First-principles data

1. Sr3Pb3N2Bi2 (space group P-6m2), 1 + 1 superlattice: r²SCAN energy of formation -0.47 eV per atom
2. CoGe (space group Pnma): PET-OMat-S (machine-learned potential) energy of formation -0.21 eV per atom
3. TaSe2, freestanding sheet: r2SCAN+D3(BJ) energy of formation -0.80 eV per atom
4. ZrNbFe (space group P4/mmm), superlattice period 1 + 1: LDA energy of formation -0.10 eV per atom